First-principles data

Crystal & Space group & Theory & Result \\
\hline
OsSSi & Pmn2$_1$, No. 31 & r2SCAN+rVV10 & bulk modulus K 191 GPa \\
Ir$_4$Re & I4/m, No. 87 & DFT-r2SCAN & average volume per atom 14.3 Å³ per atom \\